Computed values

| compound | space group | case | method | remark | substitution energy [eV] |
|---|---|---|---|---|---|
| cubic Ti-W-Al compound Ti2WAl | Fm-3m | Hf(Ti) defect, substituted fraction x = 1/16 | GGA-PBEsol | - | 0.41 |
| triclinic ordered In0.625Ga0.375Te0.25Se0.75 | P1 | Cd(In) defect (site 1 of 5), substituted fraction x = 1/10 | DFT-LDA | doubtful: it includes the strain energy of another functional's geometry | 0.72 |
| tetragonal lanthanum zinc aluminum silicide LaZnAl2Si | I4mm | Hf(La) defect, substituted fraction x = 1/9 | r2SCAN+SOC | - | 2.69 |
| tetragonal ordered CdS0.5Se0.5 | P-4m2 | P(Se) defect, substituted fraction x = 1/8 | DFT-LDA | doubtful: it includes the strain energy of another functional's geometry | 1.97 |
| beta-NaFeO2-type MgSiN2 | - | F(N) defect (site 2 of 2), substituted fraction x = 1/16 | GGA-PBEsol | - | 0.96 |
| InAsS3 | - | P substituting for As in a sheet, 1 in 4 | GGA-PBEsol | - | 0.18 |
| monoclinic zinc molybdenum oxide ZnMoO4 | P2/c | Sb(Mo) defect, substituted fraction x = 1/4 | HSE | doubtful: it includes the strain energy of another functional's geometry | 4.85 |
| hexagonal diamond Si | P63/mmc | Cu substituting for Si, 1 in 72 | SevenNet-0 (machine-learned potential) | - | 0.77 |
| Y2ScAs2 | P4/mbm | P substituting for As, 1 in 12 | HSE | doubtful: it includes the strain energy of another functional's geometry | -0.09 |
| LiScI4 | C2/m | S substituting for I (next to 1 Li and 2 Sc), 1 in 24 | DFT-LDA | doubtful: it includes the strain energy of another functional's geometry | 1.21 |
| orthorhombic magnesium platinum silicide MgPtSi | Pnma | Sb(Si) defect, substituted fraction x = 1/16 | PET-OMat-S (machine-learned potential) | - | 0.82 |
| rhombohedral ordered In0.5Ga0.25Al0.25As | R3m | Si(Al) defect, substituted fraction x = 1/4 | DFT-LDA | doubtful: it includes the strain energy of another functional's geometry | 1.49 |
| monoclinic Zn3SSe2 | Cc | I(S) defect, substituted fraction x = 1/6 | DFT-LDA | doubtful: it includes the strain energy of another functional's geometry | 2.36 |
| tetragonal Ru-Pt-Al compound RuPtAl2 | P4/mmm | Ni(Pt) defect, substituted fraction x = 1/8 | r2SCAN+rVV10 | - | 0.92 |
| monoclinic BaI2O6 | C2/c | S(O) defect (site 3 of 3), substituted fraction x = 1/24 | r2SCAN+D4 | doubtful: it relaxed to a cell whose proportions differ from the given one's by over 8% | 2.67 |
| B20 NiSi | - | Zn(Si) defect, substituted fraction x = 1/16 | PET-OMat-S (machine-learned potential) | - | -0.63 |